Compound & Space group & System & Method & Remark & Result \\
\hline
W & Pm-3n & interstitial F, under 1 bar of F2, if no compound forms & RPBE on rescaled r²SCAN geometries & not checked against measurements & log10 of the equilibrium concentration of dissolved F in atoms per host atom at 100 °C -39.0; log10 of the equilibrium concentration of dissolved F in atoms per host atom at 400 °C -23.6; log10 of the equilibrium concentration of dissolved F in atoms per host atom at 800 °C -16.4 \\
adsorbed BCl3 on the clean p(2×2)-reconstructed Si0.5Ge0.5(100) surface with buckled dimers & - & coverage 0.82 per nm², intact & RPBE-D3//r²SCAN+rVV10 & the same calculation in r2SCAN+rVV10 missed its lab check; one random arrangement of the alloy; at best metastable, as a reacted form is lower in r2SCAN+rVV10 & adsorption energy E_ads (negative = exothermic) -0.38 eV \\
Ga-Zn-O in the amorphous phase (Ga:Zn at. ratio 1:1) & - & O atom (neighbours Ga at 1.83 Å (which has 3 O), Zn at 1.94 Å (4 O), Ga at 1.99 Å (5 O); 5.79 Å from the defect) at an O vacancy holding one H (charge 0; as H on metal; the missing O was bonded to 2 Ga and 1 Zn; nearest metals Zn at 1.9 Å, Ga at 1.9 Å, Ga at 2.3 Å, Zn at 3.3 Å and Ga at 3.3 Å) & HSE06 on r²SCAN geometries & not checked against measurements; a learned potential made the glass; this form is never the stable one in HSE06 & Fermi contact coupling A_iso of ¹⁷O -29.6 MHz; ¹⁷O HFC tensor principal value of least magnitude -12.1 MHz; ¹⁷O HFC tensor principal value of intermediate magnitude -12.4 MHz; principal value of A(¹⁷O) with the largest magnitude -64.3 MHz \\
In-Zn-O in the amorphous phase (In:Zn at. ratio 1:1) & - & In atom (neighbours O at 2.08, 2.18, 2.22 and 2.24 Å; H at 1.80 Å; nearest metal Zn at 3.00 Å; 1.8 Å from the defect) at an O vacancy holding two H (charge 0; as two H on metals; the missing O was bonded to 2 In and 1 Zn; nearest metals Zn at 1.9 Å, In at 2.0 Å, In at 2.1 Å, In at 3.1 Å and In at 3.4 Å) & r²SCAN ΔSCF & not checked against measurements; a learned potential made the glass; includes a lasting rearrangement of the glass & In 3d core-level binding energy shift relative to the In average in the defect-free film 0.18 eV \\